Computed values

When ordered Mo0.5W0.5Pt2Si3 (Pm) is calculated with DFT (r2SCAN), the shortest Mo nearest-neighbour distance is 2.529 Å and the first-shell Mo bond distance (max.) is 2.937 Å.